At the PBEsol level, CaTaNb2O6 in Amm2 (-1.5% biaxial strain in the (100) plane) shows a longest Nb bond length in the first coordination shell of 2.156 angstrom and a perpendicular strain ε_⊥ along the (100) normal of 0.858 %. According to PBEsol, TiNbCo4 in Pmma ((010)-plane biaxial strain: +0.8%) has a longest Nb bond length in the first coordination shell of 2.910 angstrom and a perpendicular strain ε_⊥ along the (010) normal of -0.548 %. According to PBEsol, ordered Ta0.5Nb0.5N in Imm2 ((001)-plane biaxial strain: +1.6%) has a longest Nb bond length in the first coordination shell of 2.245 angstrom and a perpendicular strain ε_⊥ along the (001) normal of -0.896 %. At the PBE level, TaNbO5 in Pm (under uniaxial strain of -0.75% in the [001] direction) shows a longest Nb bond length in the first coordination shell of 2.273 angstrom and an average lateral strain of 0.293 %. According to PBE+D3(BJ), Ta2NbSe2Te4 in Cm (under uniaxial strain of -0.75% in the [001] direction) has a longest Nb bond length in the first coordination shell of 3.167 angstrom and an average lateral strain of 0.158 %. At the PBE level, zeta-Nb2O5 (under uniaxial strain of +1% in the [010] direction) shows a longest Nb bond length in the first coordination shell of 2.245 angstrom and an average lateral strain of -0.276 %. At the PBE level, δ-NbNi3 ((001)-plane biaxial strain: -2%) shows a longest Nb bond length in the first coordination shell of 2.667 angstrom and a perpendicular strain ε_⊥ along the (001) normal of 1.885 %. At the r²SCAN level, LaLuTaNbO8 in P2 ((010)-plane biaxial strain: -2%) shows a longest Nb bond length in the first coordination shell of 1.952 angstrom and a perpendicular strain ε_⊥ along the (010) normal of 2.131 %. According to PBE, WNbVSi6 in P2 (under uniaxial strain of -0.8% in the [001] direction) has a longest Nb bond length in the first coordination shell of 2.725 angstrom and an average lateral strain of 0.138 %. According to PBE, NbMoV2O8 in Pmmm ((001)-plane biaxial strain: +1.6%) has a longest Nb bond length in the first coordination shell of 2.009 angstrom and a perpendicular strain ε_⊥ along the (001) normal of -0.704 %. According to PBEsol, monoclinic AlNbO4 (under uniaxial strain of -2.4% in the [100] direction) has a longest Nb bond length in the first coordination shell of 2.309 angstrom and an average lateral strain of 0.695 %. According to PBEsol, NbW3 in Cmmm (+3% biaxial strain in the (001) plane) has a longest Nb bond length in the first coordination shell of 2.831 angstrom and a perpendicular strain ε_⊥ along the (001) normal of -2.604 %. According to PBE, NbV2In in Ama2 has a longest Nb bond length in the first coordination shell of 3.098 angstrom. At the PBEsol level, perovskite-type RbNbO3 in Amm2 shows a longest Nb bond length in the first coordination shell of 2.247 angstrom. At the PBEsol level, Nb3V2N5 in Amm2 ((100)-plane biaxial strain: +2%) shows a longest Nb bond length in the first coordination shell of 2.206 angstrom and a perpendicular strain ε_⊥ along the (100) normal of -0.619 %. At the r2SCAN+D3(BJ) level, NbMoSe4 in Cm (under uniaxial strain of -0.75% in the [100] direction) shows a longest Nb bond length in the first coordination shell of 2.589 angstrom and an average lateral strain of 0.054 %. At the PBE level, Hf2ZrNbO8 in Pmm2 ((001)-plane biaxial strain: -0.75%) shows a longest Nb bond length in the first coordination shell of 2.038 angstrom and a perpendicular strain ε_⊥ along the (001) normal of 0.368 %. At the PBE level, Nb5VN3 in Cm ((001)-plane biaxial strain: -0.75%) shows a longest Nb bond length in the first coordination shell of 2.202 angstrom and a perpendicular strain ε_⊥ along the (001) normal of 0.619 %. According to PBEsol, NbCoAl in Amm2 (-1% uniaxial strain along [010]) has a longest Nb bond length in the first coordination shell of 3.249 angstrom and an average lateral strain of 0.220 %. According to PBEsol, Ti2NbMoS8 in C2/m ((100)-plane biaxial strain: -0.5%) has a longest Nb bond length in the first coordination shell of 2.445 angstrom and a perpendicular strain ε_⊥ along the (100) normal of 0.419 %. At the r²SCAN level, Ti2Nb3Mo3 in Pmm2 ((010)-plane biaxial strain: +1.2%) shows a longest Nb bond length in the first coordination shell of 3.404 angstrom and a perpendicular strain ε_⊥ along the (010) normal of -1.462 %. At the r²SCAN level, Y3NbO7 in Cmmm (under 20 GPa) shows a longest Nb bond length in the first coordination shell of 1.949 angstrom and a ΔV/V of -9.669 %. According to PBE, ScNbO4 in Cmmm ((010)-plane biaxial strain: -2.4%) has a longest Nb bond length in the first coordination shell of 2.010 angstrom and a perpendicular strain ε_⊥ along the (010) normal of 1.142 %. At the PBE+D3(BJ) level, NbMo3S8 in Imm2 ((001)-plane biaxial strain: -0.5%) shows a longest Nb bond length in the first coordination shell of 2.443 angstrom and a perpendicular strain ε_⊥ along the (001) normal of 0.141 %. At the PBEsol level, ZrNbCrN3 in Imm2 ((001)-plane biaxial strain: -1.5%) shows a longest Nb bond length in the first coordination shell of 2.262 angstrom and a perpendicular strain ε_⊥ along the (001) normal of 1.299 %. According to PBE, ordered YTa0.5Nb0.5O4 in C2 ((010)-plane biaxial strain: +2.25%) has a longest Nb bond length in the first coordination shell of 1.941 angstrom and a perpendicular strain ε_⊥ along the (010) normal of -1.566 %. At the r²SCAN level, ZrNbRu2Si2 in Pm (at 8 GPa) shows a longest Nb bond length in the first coordination shell of 3.377 angstrom and a ΔV/V of -3.292 %. At the r²SCAN level, ordered NbAs0.5P0.5 in Cc ((001)-plane biaxial strain: +0.8%) shows a longest Nb bond length in the first coordination shell of 2.651 angstrom and a perpendicular strain ε_⊥ along the (001) normal of -0.856 %. At the r²SCAN level, NbMo3 in Cmmm (under uniaxial strain of -1% in the [010] direction) shows a longest Nb bond length in the first coordination shell of 2.817 angstrom and an average lateral strain of 0.323 %. At the r²SCAN level, Hf2Nb2Mo2C5 in Cm (-1.6% biaxial strain in the (001) plane) shows a longest Nb bond length in the first coordination shell of 2.273 angstrom and a perpendicular strain ε_⊥ along the (001) normal of 1.014 %. According to PBEsol, ordered LaTa0.5Nb0.5O4 in P2 (under uniaxial strain of +0.5% in the [001] direction) has a longest Nb bond length in the first coordination shell of 2.234 angstrom and an average lateral strain of -0.168 %. According to PBE, TiNb2N3 in Immm (+2% uniaxial strain along [001]) has a longest Nb bond length in the first coordination shell of 2.245 angstrom and an average lateral strain of -0.615 %.